crystal & space group & case & functional & result \\
\hline
AlSCl & P21/m & neutral Al vacancy, 48-atom cell, from the pure elements & rVV10 & E$_{form}$ 5.58 eV \\
triclinic Cd$_2$CuP$_2$O$_8$ & P$\bar{1}$, No. 2 & (0 0 1) facet, 19.5 Å thick film & DFT (PBEsol) & E$_{vac}$ − E$_{VBM}$ 6.25 eV \\
orthorhombic In$_8$Bi$_4$Se$_3$S & C222, No. 21 & - & DFT (PBEsol) & volume per atom 26.9 Å³/atom \\
B4As3P & P-43m & - & DFT (PBEsol) & directionally averaged hole effective mass (harmonic mean) 0.251 m₀; G$_{Hill}$ 135.4 GPa; polycrystalline Young's modulus (Hill) 311.2 GPa; highest phonon frequency at q = 0 for the cell used in the calculation 746.5 cm-1; mixing energy relative to BP and BAs in the F$\bar{4}$3m structure 10.83 meV atom⁻¹; polycrystalline Poisson's ratio ν (Hill average) 0.149 \\